crystal, symmetry, case, theory, remark, result
Co₄Zr₃Ge₂Si₂, No. 71, "point defect Vac_Zr× (12-fold site), 33-atom host supercell", HISS, -, electronic density of states near the Fermi level (within about 0.4 eV) 0.317 states/eV per atom
monoclinic WP₂, -, "point defect N_P (6-fold site), substitution level 1/24", optPBE-vdW, doubtful: it includes the strain energy of another functional's geometry, ΔE_sub 1.5 eV
ordered Rb₀.₅K₀.₅ClF₆, No. 148, -, DFT-LDA, doubtful: it includes the strain energy of another functional's geometry, formation energy from the elements -1.5 eV atom⁻¹
MoHfSi₄, No. 123, "(1 1 0)-oriented surface, 4.5 Å thick", HSE06 hybrid DFT, -, WF 4.1 eV
Ni7Zn3, C2/m, -, r2SCAN meta-GGA, doubtful, formation energy from the elements -0.1 eV atom⁻¹
Mo₃S₃Se₂Te, No. 156, "point defect As_Te, substitution level 1/4", GFN1-xTB (tight binding), doubtful: it relaxed to a cell whose proportions differ from the given one's by over 8%, computed energy separation between the highest filled and lowest empty states 0.000 eV
Na5Cl4Br, C2/m, "(110) surface, 3.8 Å film", HSE06 hybrid DFT, -, electron affinity (EA) 2.1 eV
GaMnGe, No. 129, "point defect Ta_Ge, substitution level 1/8", r2SCAN meta-GGA, -, lattice parameter a 4.086 angstrom; lattice constant c 5.865 angstrom; average distance from the dopant site to its 9 nearest neighbors 2.695 angstrom; relative change in mean atomic volume 2.377 %
1T-PdTe₂, -, "point defect Au_Pd, substitution level 1/9", HSE06 hybrid DFT, -, ΔE_sub 1.2 eV
BiAu₂Sr₂, No. 127, "point defect Pt_Au, substitution level 1/12", r²SCAN-L, -, electronic density of states near the Fermi level (within about 0.4 eV) 0.516 states/eV per atom
ordered Ga₀.₃₇₅Al₀.₆₂₅P, No. 160, "point defect Vac_Ga× (site 3 of 3), 48-atom supercell, referenced to the pure elements", MACE-MPA-0 (machine-learned potential), -, ΔEf 3.2 eV
Ruddlesden–Popper Ti₂Sr₃O₇, No. 139, "point defect Ag_Ti, 10% Ag doping", r2SCAN meta-GGA, doubtful, total magnetic moment per cell 1 μ_B